Calculated properties

Q: What does DFT-PBEsol give for Ba2TiO4(0 0 1) surface in I4/mmm, No. 139 (20.2-Å-thick slab) (remark: doubtful: it includes the strain energy of another functional's geometry)?
A: The E_surf is 0.4 J m-2.

Task: estimate the SevenNet-0 (machine-learned potential) result for BiAsO4(0 0 1) surface in I4_1/a, No. 88 (5.9-Å-thick slab).
Answer: E_surf 0.4 J m-2

Q: What does MACE-MPA-0 (machine-learned potential) give for CuAsN2(1 1 0) surface in I-42d, No. 122 (8.0-Å-thick slab)?
A: The E_surf is 0.4 J m-2.

Q: What does DFT (LDA) give for CuCrSe2(11-20) surface in R3m, No. 160 (7.3-Å-thick slab)?
A: The E_surf is 0.7 J m-2.